Computed values

Task: estimate the DFT-r2SCAN result for NbPdS$_2$ [#187].
Answer: volume 18.0 Å³ per atom

Task: estimate the DFT-r2SCAN result for TiAlMoNi [Cmm2].
Answer: ρ$_{calc}$ 6.791 g/cm^3, mean nearest-neighbour distance 2.565 Å, unit cell dimension a 4.282 Å, lattice constant b 12.79 Å, cell parameter along the c axis 6.146 Å and avg. distance from Ti to its 14 NNs 2.809 Å

Task: estimate the DFT-HSE06 result for BaSr$_3$Au$_4$Sb$_4$ [#12].
Answer: calculated VBM–CBM gap 0.00 eV

Q: What does DFT (LDA) give for CaAu$_2$Se$_2$ [#164] (lattice parameters set to CaAg$_2$Se$_2$ values) (remark: without LO-TO splitting)?
A: The ω$_{max}$(Γ) is 180 cm⁻¹.

Q: What does DFT-PBEsol give for Mg$_2$CdHgZn$_2$Te$_6$ [#3] ((001) biaxial strain, ε$_∥$ = +2.4%, ε$_⊥$ = 0) (remark: without LO-TO splitting)?
A: The ω$_{max}$(Γ) is 244 cm⁻¹.

Q: What does MACE-MPA-0+D3(BJ) (machine-learned potential) give for Ba$_2$ScAgO$_4$ [#123]?
A: The elastic tensor component C$_{44}$ is 9.17 GPa and the Hill-averaged Poisson ratio is 0.346.

Q: What does r2SCAN0 give for InGa2P3 [P63mc]?
A: The calculated minimum direct band gap is 2.605 eV.

Task: estimate the MS2 result for Cd$_2$HgZn$_3$O$_6$ [#156] (remark: doubtful: it includes the strain energy of another functional's geometry).
Answer: heat of formation -1.06 eV atom⁻¹

Task: estimate the PET-OMAD-S (machine-learned potential) result for Zn2SeTe [I-42d].
Answer: Debye temperature derived from elastic moduli 238.6 K

Q: What does DFT-r2SCAN give for ZnSnBi$_2$ [#122] (uniaxial strain ∥ [001]: +0.75%)?
A: The average DOS within approximately ±0.2 eV of the Fermi level is 0.057 states/eV per atom, the E(ε) − E(0) is 0.219 meV per atom and the uniaxial stress (tension positive) is 0.275 GPa.

Q: What does DFT-r2SCAN give for Co$_2$AlSi$_2$ [#164] ((0001) biaxial strain, ε$_∥$ = +3%, ε$_⊥$ = 0)?
A: The lowest optical-branch frequency at the BZ center (negative for an imaginary mode) is 193.5 cm⁻¹.

Q: What does WC give for MgCdPbZnSe4 [I-4]?
A: The volume is 28.8 Å³ per atom.